Computed values

diffusion of the pair of substitutional P and a vacancy on Si sites along the (103)[010] symmetric tilt grain boundary in C11b MoSi2 by DFT (r2SCAN) (remark: not checked against measurements) → defect segregation energy with respect to bulk MoSi2 (negative = bound) -1.46 eV
diffusion of the interstitial H along the coincidence interface of tetragonal MoSi2(110) with β-Si3N4(0001), 3:1 coincidence cell, rotation angle 29.9°, Si3N4 strained by 3.1% and 2.8% by DFT (PBEsol) (remark: the same calculation in r2SCAN missed its lab check; an idealized interface; some host atoms leave their sites in the lowest form) → defect segregation energy with respect to bulk MoSi2 (negative = bound) -1.79 eV